DFT results

Within r2SCAN, monoclinic CsGaSe2 (C2/c, no. 15) (pressure: 1.5 GPa) is found to have a longest distance from Ga to its first shell of neighbours of 2.411 Å and a change in volume of -8.778 %.
orthorhombic InGaPAs (Pmm2, no. 25) was studied in r2SCAN, where its longest distance from Ga to its first shell of neighbours equals 2.464 Å.
Within r2SCAN, Fe5Ga (Cmmm) (-0.8% biaxial strain in the (001) plane) is found to have a longest distance from Ga to its first shell of neighbours of 3.103 Å and a strain normal to the (001) plane of 1.204 %.
Within r2SCAN, monoclinic In2GaAlSe4 (C2, no. 5) ((001) in-plane biaxial strain of +1.5%) is found to have a longest distance from Ga to its first shell of neighbours of 2.427 Å and a strain normal to the (001) plane of -1.437 %.
Within HSE06, orthorhombic Ga5AlP4Sb2 (Pmm2, no. 25) ((001) in-plane biaxial strain of +0.75%) is found to have a longest distance from Ga to its first shell of neighbours of 2.615 Å and a strain normal to the (001) plane of -0.654 %.
Within r2SCAN, orthorhombic GaAl4PAs4 (Imm2, no. 44) (pressure: 1.5 GPa) is found to have a longest distance from Ga to its first shell of neighbours of 2.440 Å and a change in volume of -1.835 %.
Within r2SCAN, triclinic ordered Ga2Te1.5Se1.5 (P1, no. 1) is found to have a longest distance from Ga to its first shell of neighbours of 2.671 Å.
Within r2SCAN, Ca3AlGa2Si2NbO14 (C2) (+1% uniaxial strain along [100]) is found to have a longest distance from Ga to its first shell of neighbours of 1.861 Å and a mean transverse strain of -0.284 %.
monoclinic ordered LaAl0.25Ga0.75 (Cm, no. 8) ((001) in-plane biaxial strain of -2%) was studied in r2SCAN, where its longest distance from Ga to its first shell of neighbours equals 2.600 Å and its strain normal to the (001) plane equals 1.689 %.
Within r2SCAN, wolframite-type gallium orthotantalate (uniaxial strain ε = -0.5% along [100]) is found to have a longest distance from Ga to its first shell of neighbours of 2.040 Å and a mean transverse strain of 0.180 %.
orthorhombic GaAl3P2As2 (Amm2, no. 38) (pressure: 4 GPa) was studied in r2SCAN, where its longest distance from Ga to its first shell of neighbours equals 2.407 Å and its change in volume equals -4.307 %.
CuSn2GaO4 (C2/m) (+3% uniaxial strain along [001]) was studied in HSE06, where its longest distance from Ga to its first shell of neighbours equals 2.107 Å and its mean transverse strain equals -0.273 %.